Calculations on Ba2HfNbO6 (space group P4/mmm) with r2SCAN yield a DOS within ~0.2 eV of E_F of 0.244 states/eV per atom.